DFT results

RPBE//rev-vdW-DF2 gives adsorbed CH$_3$CH(OH)CH$_2$NCH$_2$ on the Ni-terminated (100) surface of δ-Ni$_2$Si (axis convention b < a < c) (remark: the same calculation in rev-vdW-DF2 missed its lab check on binding energies) a ΔG of adsorption at 200 °C and a pressure of 10 Pa, harmonic adsorbate model of 0.67 eV, a ΔG of adsorption at 300 °C and a pressure of 10 Pa, harmonic adsorbate model of 0.95 eV and a ΔG of adsorption at 400 °C and a pressure of 10 Pa, harmonic adsorbate model of 1.22 eV.
rev-vdW-DF2 predicts that cyclo[CCHCH(O)CHCHCH]* + O* → cyclo[CCCH(O)CHCHCH]* + OH* on Ru(10-15) (remark: this method missed its lab check) has a reaction barrier referenced to the separately adsorbed reactants of 1.26 eV.
DFT-r2SCAN gives V_Rh on the Rh–Si-terminated B20 RhSi(100) surface (most stable bulk-truncated termination) (remark: not checked against measurements) an effective formation energy at 300 °C relative to the stoichiometric bulk crystal of 1.09 eV.
DD-RSH-CAM gives a $\mathrm{Ni_{i}}$ center in cubic AlP (remark: a lower state may be missing; a further charge may be stable; this method missed its lab check) a highest thermodynamically stable charge state of 2 e and a lowest stable charge state q of 0.00 e.
r2SCAN+rVV10 gives free-standing TiO$_2$ in the rutile structure (P42/mnm, (101) slab, thickness = 6 cation layers) (in-plane cell optimized, areas taken as A$_0$ (as cut), no surface passivation) (remark: not checked against measurements) an effective coordination number (ECoN) of cation layer 1, counted from the surface (average of the two surfaces) of 4.3, an effective coordination number (ECoN) of cation layer 2, counted from the surface (average of the two surfaces) of 5.8 and an effective coordination number (ECoN) of cation layer 3, counted from the surface (average of the two surfaces) of 5.9.
r2SCAN+rVV10 gives pseudomorphic Ni on graphene (2 monolayers) an electronic work function (EWF) of 5.37 eV, a nearest-neighbor distance from the first layer to substrate C of 3.07 Å, a q$_{Bader}$ per atom (first layer) of -0.01 e, a magnitude of the topmost atomic layer's Hirshfeld magnetic moment per atom (spin only) of 0.80 μ_B and a d-band center of the top layer relative to the Fermi level of -1.92 eV.
HSE06 on r2SCAN+rVV10 geometries predicts that non-polar orthorhombic (Pbcn) HfO2 with uncompensated vacancies on 1.56% of the O sites (clamped to the polar phase's (001) plane at -2% biaxial strain, in its own lowest orientation, Hf32O63 cell) (remark: not checked against measurements) has a ΔE relative to the polar Pca2_1 film of -29.2 meV per formula unit.
ωB97M-V//r2SCAN+rVV10 predicts that O$_3$ adsorbed on an amorphous SiO$_2$ surface with 2.1 –OTMS and 2.1 OH per nm² (coverage 0.69 per nm², reacted: CH3O3 (with CH3 from the surface, on Si)) (remark: not checked against measurements; one small patch, and a learned potential made the glass; the surface is metastable, as it has a lower form; other products may be lower) has an E$_{ads}$ for reactive adsorption from the gas phase (negative if exothermic) of -3.38 eV.